fluorinated wurtzite ZnO(10-10) (F coverage 11.9 nm⁻²), Xe atom (in FXe; bonded to F, and to O of the surface) of reacted XeF2 (split into FXe (on O) and F (on Zn)), adsorption density 0.75 nm⁻² / r2SCAN+rVV10 (remark: the surface is metastable, as it has a lower form; other products may be lower) / bond length Xe-F 1.99 Å / bond length Xe-O (to the surface) 2.15 Å / height above the adsorbate-free surface's top heavy atom 0.6 Å